DFT results

| formula | space group | system | functional | result |
|---|---|---|---|---|
| Mg2Al2S2Se3 | P-3m1, trigonal | -3% uniaxial strain along [1-100] | HSE06+D3 | calculated direct gap Eg,dir 2.420 eV; strain energy 5.961 meV atom⁻¹; uniaxial tensile stress (negative in compression) -2.841 GPa |
| NaLiCdO2 | P3m1, trigonal | +3% biaxial strain in the (11-20) plane | HSE06 | calculated direct gap Eg,dir 2.291 eV |
| NaBO2 | C2/c, monoclinic | on the lattice of AgBO2 | PBEsol0 | calculated direct gap Eg,dir 6.319 eV |
| PbZrP2O8 | P-3m1, trigonal | on the lattice of BaZrP2O8 | HSE06 | calculated direct gap Eg,dir 5.516 eV |